Calculated properties

crystal & symmetry & system & functional & remark & result \\
\hline
Sc6PtAs2 & P-62m & - & r2SCAN meta-GGA & - & stiffness constant D in the magnon dispersion E = Dq² 499 meV Å²; micromagnetic exchange stiffness 5.0 pJ/m \\
BeS5Sr2U & Cmc2_1, no. 36 & - & r2SCAN shifted to the HSE06 gap & - & optical birefringence at 589 nm 0.953 \\
BaIn2O4 & P21/c & Mg on In's site, site 4e at 0.08 0.24 0.19, in the growth that favours it most & r2SCAN with HSE06 band edges & further charges may be stable & formation energy (charge +2, Fermi level at VBM) 0.23 eV; formation energy (charge +1, Fermi level at VBM) 0.84 eV; formation energy (charge 0, Fermi level at VBM) 1.36 eV; formation energy (charge -1, Fermi level at VBM) 2.28 eV \\
SbTeSe glass (atomic ratio Sb:Te:Se = 16:44:40) & - & - & r2SCAN meta-GGA & - & static relative permittivity 29.525 \\
PuNI & P4/nmm & - & r2SCAN+rVV10 & - & magnitude of the I quadrupole coupling constant 19.9 MHz; highest I NQR frequency 5.94 MHz \\
Au2VZn & P4/mmm, no. 123 & - & r2SCAN + SOC & - & orbital moment of V for c-axis magnetisation 0.011 Bohr magnetons; V orbital magnetic moment (spin quantization axis along a) 0.005 Bohr magnetons \\
Sr8PtSi2O14 & C2 & Al on Si's site, in the growth that favours it most & r2SCAN with HSE06 band edges & further charges may be stable & ΔHf (EF = E_VBM + Eg/2) -0.74 eV \\
LaNb4S8 & C2/m, no. 12 & - & r2SCAN meta-GGA & - & electric field gradient Vzz at La -20.8 ×10²¹ V/m² \\
orthorhombic potassium perchlorate & - & p-type carriers & HSE06 + SOC & The holes are so heavy that they may hop rather than move in bands, which the calculation assumes & peak thermoelectric power factor per relaxation time at room temperature 10 ×10¹⁰ W/(m K² s); peak thermoelectric power factor per relaxation time at 600 K 10 ×10¹⁰ W/(m K² s); peak thermoelectric power factor per relaxation time at 900 K 9.5 ×10¹⁰ W/(m K² s) \\
AuC2NiV4 & P-6m2, no. 187 & - & r2SCAN meta-GGA & - & electric field gradient Vzz at Au -17.0 ×10²¹ V/m²; EFG asymmetry (Au) 0.00 \\
Al12CaPt6 & R-3m, no. 166 & - & r2SCAN meta-GGA & - & electric field gradient Vzz at Pt -7.36 ×10²¹ V/m²; EFG asymmetry (Pt) 0.03 \\
InAlP2(110) covered by VN & - & - & r2SCAN meta-GGA & - & interface energy 1.31 J/m² \\